With HSE, we obtain for the magnesium-carbon pair (Mg<sub>Hf</sub>–C<sub>O</sub>) in ferroelectric orthorhombic HfO<sub>2</sub> (charge +1, spin 1/2, on the O site with 3 Hf at a mean 2.10 Å, about C1 symmetry, nucleus: Mg with 6 O at 1.96 to 2.34 Å and 1 C at 2.22 Å, part of the defect, 2.22 Å from the atom with the most spin) (remark: the electron may be partly the host's own) an atomic spin population (Voronoi partitioning) of 0.022 electrons, a spin-up minus spin-down p occupation in the atom's PAW sphere of 0.002 electrons and an atomic d spin population ρ<sub>d</sub> (PAW sphere) of 0.004 electrons.

With r2SCAN on HSE06 geometries, we obtain for Cu on Si's site in 3C-SiC [F-43m] (3C polytype, charge -2, spin 1/2, about C1 symmetry, nucleus: C with 4 Si at 1.87 to 1.91 Å, 4.76 Å from the atom with the most spin, the lower in isotropic coupling's size of 2 such) an atomic spin population (Voronoi partitioning) of 0.018 electrons.